First-principles data

MgO, Nb_Mg center, charge +2, spin 1/2, about D4h symmetry, nucleus: Mg with 6 O at 2.05 to 2.15 Å, 3.04 Å from the atom with the most spin, mean of 4 alike by r2SCAN on HSE06 geometries (remark: the isotropic part lacks core polarization) → isotropic ²⁵Mg hyperfine coupling a -1.08 MHz, axial ²⁵Mg hyperfine coupling b (A∥ = a + 2b) -0.13 MHz
C [Fd-3m], Mg on C's site next to O on C's site, charge +1, spin 3/2, about Cs symmetry, nucleus: Mg with 1 O at 1.72 Å and 10 C at 1.87 to 2.58 Å, part of the defect, 2.35 Å from the atom with the most spin by PBEsol on HSE06 geometries (remark: the ground state is unsure; the isotropic part lacks core polarization) → isotropic ²⁵Mg hyperfine coupling a 1.86 MHz, axial ²⁵Mg hyperfine coupling b (A∥ = a + 2b) 1.40 MHz
monoclinic HfO₂, Cuᵢ–Mg_Hf pair, charge 0, spin 1/2, about C1 symmetry, nucleus: Mg with 6 O at 2.01 to 2.33 Å and 1 Cu at 2.46 Å, part of the defect, 2.46 Å from the atom with the most spin by DD-PBE0 on HSE06 geometries (remark: the isotropic part lacks core polarization) → isotropic ²⁵Mg hyperfine coupling a 0.88 MHz, axial ²⁵Mg hyperfine coupling b (A∥ = a + 2b) -0.18 MHz